Computed values

orthorhombic ordered Ba₀.₅Sr₀.₅Zr₀.₅Ti₀.₅O₃ (Pmm2, No. 25)
functional: PBEsol
average volume per atom: 13.4 Å³/atom

SnBr2, sheet
functional: PBEsol
calculated bandgap energy: 2.08 eV

GaAlN2 (P3m1), +2% biaxial strain in the (0001) plane, other dimensions held
functional: GLLB-SC
harmonic mean of the directional hole effective masses: 0.629 m₀

InSn (P63/mmc), -0.5% biaxial strain in the (11-20) plane
functional: LDA
remark: doubtful
density of states within about 0.2 eV of the Fermi energy: 0.555 states/eV per atom
avg. Fermi velocity v_F: 10.61 10⁵ m/s

monoclinic GeHf₂O₆ (C2, No. 5)
functional: MACE-MPA-0+D3(BJ) (machine-learned potential)
bulk modulus K: 15 GPa

α-NaCoO₂
functional: LDA (VWN)
harmonic mean of the directional hole effective masses: 4.485 m₀

trigonal ordered GaP₀.₅As₀.₅ (P3m1, No. 156)
functional: PBEsol
Debye temperature from elastic wave velocities: 377.7 K

layered LiTiS₂ (P3̄m1, No. 164)
functional: r2SCAN
density of states within about 0.2 eV of the Fermi energy: 0.460 states/eV per atom
avg. Fermi velocity v_F: 4.099 10⁵ m/s

GeSc₂Se₄, free-standing 2D crystal, strained -0.75% along both in-plane axes
functional: rev-vdW-DF2
remark: doubtful
E_vac − E_VBM: 5.29 eV

rhombohedral LuAlO₃ (R3̄, No. 148), at the lattice parameters of ScAlO₃
functional: HSE03
calculated smallest valence-to-conduction band gap at the same k-point: 6.588 eV

Ga2PSb (P-4m2), on the lattice of In2PSb
functional: PBEsol
remark: doubtful
second-order elastic constant C44: 28.74 GPa
Poisson's ratio (Voigt–Reuss–Hill average): 0.034
polycrystalline longitudinal elastic wave velocity v_l: 3.644 km/s
transverse sound velocity v_t of the polycrystalline aggregate: 2.530 km/s
Debye temperature from elastic wave velocities: 264.2 K

trigonal ordered W₀.₅Mo₀.₅Se₁.₅Te₀.₅ (P3m1, No. 156)
functional: rev-vdW-DF2
average volume per atom: 21.7 Å³/atom